Computed values

Calculations on an O vacancy with added NH near the interface of amorphous HfO2 on amorphous In3GaZn2O8 (0.5 Å into the amorphous In3GaZn2O8 from interface 1) with HSE06 (remark: one site in one model; a metastable level; the passivant doesn't stay bonded at the defect; includes a wider rearrangement of the stack; its depth differs with its charge; this method missed its lab check) yield an E(+2/+1) − E_V, with E_V of amorphous In3GaZn2O8 of 1.25 eV.